Simulation summary

formula & case & functional & remark & result \\
\hline
gaseous ZnMe(nPr) & name: methyl(propyl)zinc & CCSD(T)//ωB97X-D3(BJ) & not checked against measurements & adiabatic ionization energy 8.44 eV \\
gaseous Ir(CO)2 & name: dicarbonyliridium & CCSD(T)//ωB97X-D3(BJ) & not checked against measurements; a ground state's spin is unsure; the ion may have a lower form & adiabatic ionization energy 8.44 eV \\
gaseous GeH2I2 & name: diiodogermane & PBE0-D3(BJ)//ωB97X-D3(BJ) & not checked against measurements & adiabatic IE with rearrangement upon ionization 9.04 eV; adiabatic EA 1.63 eV \\
gaseous CuCl(C2H4) & name: chloro(ethylene)copper & PBE0-D3(BJ)//ωB97X-D3(BJ) & not checked against measurements; the double hybrid and the other functionals disagree & adiabatic ionization energy 9.34 eV \\
gaseous NMe2Pr & name: N,N-dimethylpropylamine & r²SCAN-D4//ωB97X-D3(BJ) & - & adiabatic ionization energy 7.27 eV \\
gaseous GeF3Br & name: bromotrifluorogermane & B2GP-PLYP-D3(BJ)//ωB97X-D3(BJ) & not checked against measurements & adiabatic ionization energy 11.71 eV; vertical first electron affinity 0.41 eV; adiabatic EA 1.79 eV; anion vertical electron detachment energy (VEDE) 3.63 eV \\
gaseous ReOF2 & name: difluorooxorhenium & PBE0-D3(BJ)//ωB97X-D3(BJ) & not checked against measurements; a ground state's spin is unsure & adiabatic ionization energy 9.51 eV; adiabatic EA 1.62 eV; anion vertical electron detachment energy (VEDE) 2.56 eV \\
gaseous Sn(SiMe3)Cl2 & name: dichloro(trimethylsilyl)tin & ωB97M-V//ωB97X-D3(BJ) & not checked against measurements & adiabatic ionization energy 6.94 eV \\
gaseous GaMe2(tBu) & name: (tert-butyl)dimethylgallium & r²SCAN-D4//ωB97X-D3(BJ) & not checked against measurements & adiabatic ionization energy 7.24 eV \\
gaseous Si(OMe)(OtBu) & name: (tert-butoxo)(methoxo)silicon & ωB97M-V//ωB97X-D3(BJ) & not checked against measurements & adiabatic ionization energy 8.26 eV \\
gaseous TaPhF3 & name: trifluoro(phenyl)tantalum & ωB97M-V//ωB97X-D3(BJ) & not checked against measurements & adiabatic ionization energy 6.60 eV \\
gaseous FeF2(CO)2 & name: dicarbonyldifluoroiron & ωB97M-V//ωB97X-D3(BJ) & not checked against measurements; a ground state's spin is unsure & adiabatic ionization energy 9.25 eV \\
gaseous TiCl4 & name: titanium tetrachloride & B2GP-PLYP-D3(BJ)//ωB97X-D3(BJ) & not checked against measurements & adiabatic ionization energy 11.29 eV; vertical first electron affinity 2.07 eV; adiabatic EA 2.64 eV; anion vertical electron detachment energy (VEDE) 3.03 eV \\
gaseous n-C4H10 & name: butane & r²SCAN-D4//ωB97X-D3(BJ) & - & adiabatic ionization energy 9.81 eV \\
gaseous Te2 & name: ditellurium & B2GP-PLYP-D3(BJ)//ωB97X-D3(BJ) & not checked against measurements; spin-contaminated & adiabatic ionization energy 8.25 eV \\
gaseous ZnFCl & name: chlorofluorozinc & r²SCAN-D4//ωB97X-D3(BJ) & not checked against measurements & adiabatic ionization energy 11.83 eV; vertical first electron affinity 0.38 eV; adiabatic EA 1.11 eV; anion vertical electron detachment energy (VEDE) 2.39 eV \\
gaseous MoO & name: molybdenum monoxide & B2GP-PLYP-D3(BJ)//ωB97X-D3(BJ) & this method's mean absolute error is over its lab check's limit; a ground state's spin is unsure & adiabatic ionization energy 7.39 eV \\
gaseous Ru(Me-amd) & name: (N,N'-dimethylacetamidinato)ruthenium & CCSD(T)//ωB97X-D3(BJ) & not checked against measurements; a ground state's spin is unsure & adiabatic ionization energy 5.73 eV; vertical first electron affinity 0.58 eV; adiabatic EA 0.69 eV \\
gaseous Rh(C2H4)(CO) & name: carbonyl(ethylene)rhodium & B2GP-PLYP-D3(BJ)//ωB97X-D3(BJ) & not checked against measurements; a ground state's spin is unsure & adiabatic ionization energy 7.31 eV \\
gaseous CHClBr & name: bromochloromethyl radical & ωB97M-V//ωB97X-D3(BJ) & - & adiabatic ionization energy 8.12 eV \\
gaseous HCN & name: hydrogen cyanide & r²SCAN-D4//ωB97X-D3(BJ) & - & adiabatic ionization energy 13.37 eV \\
gaseous Pt(CO)2(OH2) & name: aquadicarbonylplatinum & r²SCAN-D4//ωB97X-D3(BJ) & not checked against measurements; a structure keeps a stray imaginary mode & adiabatic ionization energy 8.05 eV \\
gaseous CClI3 & name: chlorotriiodomethane & r²SCAN-D4//ωB97X-D3(BJ) & not checked against measurements & adiabatic IE with rearrangement upon ionization 8.83 eV; vertical first electron affinity 1.65 eV; adiabatic EA 2.30 eV; anion vertical electron detachment energy (VEDE) 2.79 eV \\
gaseous InBr2(py) & name: dibromo(pyridine)indium & ωB97M-V//ωB97X-D3(BJ) & not checked against measurements & adiabatic ionization energy 6.30 eV \\